Formula  Symmetry  Case  Functional  Remark  Result
VSn₂S₂Se₄  P3m1, trigonal  on the lattice of TaSn2S2Se4  rVV10  -  density of states N(E) averaged over approximately E_F ± 0.2 eV 0.492 states/eV per atom; degree of spin polarisation around E_F 73.12 %; largest local magnetic moment (spin contribution) 1.343 μB
MgCdPb₂P₄  I4̄, tetragonal  -  GGA-PBEsol  -  bulk modulus K 55 GPa
Mg₃Al₂O₆  R3m, rhombohedral  -  GGA-PBEsol  doubtful  κ_L,c(300 K) 6.881 W/mK
copper(I) tetrachloroaluminate (CuAlCl₄)  I4̄, tetragonal  -  SG4  -  heat of formation -1.10 eV atom⁻¹